Simulation summary

Ga4InLa2Pt3 in P-4m2 | r2SCAN | field gradient Vzz (La): 7.02 ×10²¹ V/m² | field gradient's asymmetry (La): 0.32 | quadrupole coupling size (La): 35.0 MHz | highest NQR line (La): 7.41 MHz | field gradient Vzz (In): -8.70 ×10²¹ V/m² | field gradient's asymmetry (In): 0.00